{"compound": "Ag₂HgSiSe₃S", "space_group": "Cm, #8", "method": "G0W0 from r2SCAN (with r2SCAN's spin-orbit coupling added)", "calculated minimum direct band gap (G0W0+SOC) [eV]": 1.33, "calculated G0W0+SOC direct–fundamental gap difference [eV]": 0.05}
{"compound": "Nd3TlN", "space_group": "Pm-3m", "method": "DFT-r2SCAN", "theoretical density [g/cm3]": 8.54, "energy above the convex hull of competing phases [meV per atom]": -95, "Fermi-level density of states [per eV per atom]": 0.35}
{"compound": "epsilon-TaN (10-11)", "space_group": "P-62m, #189", "method": "RPBE", "ΔE_ads(CO) at the RPBE level [eV]": -1.447}
{"compound": "TiSn2O6", "space_group": "P42/mnm", "method": "DFT-HSE06", "first-stage gravimetric O₂ release capacity [%]": 16.8}
{"compound": "C40 WSi₂", "system": "non-spin-polarized", "method": "r2SCAN+rVV10", "calculated smallest direct gap [eV]": 0.82}
{"compound": "BaTeS₃ (111)", "space_group": "Pnma, #62", "method": "r2SCAN+rVV10", "VBM depth below vacuum (semi-local functional) [eV]": 5.89, "electron affinity (semilocal DFT) [eV]": 3.76}
{"compound": "Y2Ti3O9", "space_group": "Pna21", "system": "no spin", "method": "DFT-r2SCAN", "theoretical density [g/cm3]": 4.70, "cohesion energy [eV per atom]": 6.95}
{"compound": "Ag₄Zn₃Al₂", "space_group": "P-1, #2", "method": "BEEF-vdW", "magnetization M [μB/atom]": 0.00}
{"compound": "Sm2InTe", "space_group": "R-3m", "method": "r2SCAN+rVV10", "shear modulus G [GPa]": 27, "Young's modulus E [GPa]": 71}
{"compound": "SrPdF₄", "space_group": "I4/mcm, #140", "method": "DFT-PBEsol", "theoretical density [g/cm3]": 5.00, "energy above the convex hull of competing phases [meV per atom]": -7, "measured": "density 4.97 g/cm³ (KBrF4 type, pycnometry)"}
{"compound": "Pr₂Rh₃Ge (01-12)", "space_group": "R-3m, #166", "method": "DFT-r2SCAN", "vacuum work function [eV]": 3.38}
{"compound": "CsHg₅Cl₁₁ (010)", "space_group": "C2/m, #12", "method": "the study of adsorption in HSE06+D4 (starting from r2SCAN+rVV10's structures)", "adsorption energy E_ads of CO calculated using HSE06 with the D4 dispersion correction [eV]": -0.19}
{"compound": "Sc₅TeSe₄", "space_group": "Immm, #71", "method": "DFT-r2SCAN", "crystal elongation from the Wulff construction": 1.03, "degree of flatness of the equilibrium particle shape": 1.14, "area fraction of the dominant facet family in the Wulff shape [%]": 30, "average surface energy of the equilibrium crystal shape [J/m2]": 0.48, "formation energy of a 5 nm nanoparticle [eV per atom]": -1.583, "Wulff shape sphericity Ψ": 0.87}
{"compound": "TaAlB", "space_group": "Cmcm, #63", "method": "DFT-r2SCAN", "cell volume per atom [Å^3/atom]": 12.4}
{"compound": "Ba₄ZrN₄", "space_group": "P-1, #2", "method": "DFT-r2SCAN", "shear modulus G [GPa]": 20, "Young's modulus E [GPa]": 54}
{"compound": "HfSnNb₂(PO₄)₆", "space_group": "R3, #146", "method": "r2SCANh", "magnetization M [μB/atom]": 0.00}
{"compound": "Pr2Pt3", "space_group": "Cmce", "system": "(131) surface", "method": "DFT-r2SCAN", "vacuum work function [eV]": 3.31}
{"compound": "Y₅Sb₄Se (105)", "space_group": "Immm, #71", "method": "r2SCAN+rVV10", "vacuum work function [eV]": 3.64}
{"compound": "Ge₃N₄", "space_group": "P31c, #159", "method": "r2SCAN+rVV10, without spin-orbit coupling, over all directions", "CBM effective mass [m_e]": 0.27}
{"compound": "HgCd₂SeS₂ (100)", "space_group": "Cmc2₁, #36", "method": "r2SCAN+rVV10", "γ_surf [J/m2]": 0.39}
{"compound": "NiAuIn", "space_group": "Imma, #74", "method": "DFT-r2SCAN", "magnetization M [μB/atom]": 0.00}
{"compound": "Hf2Zn3Al", "space_group": "R-3m", "method": "DFT-r2SCAN", "formation energy [eV per atom]": -0.36}
{"compound": "Ca₃MgTe₄ (01-15)", "space_group": "R-3m, #166", "method": "DFT-r2SCAN", "γ_surf [J/m2]": 0.41}
{"compound": "BaGa₂Se₄", "space_group": "P4/nbm, #125", "method": "r2SCAN+rVV10", "magnetization M [μB/atom]": 0.00}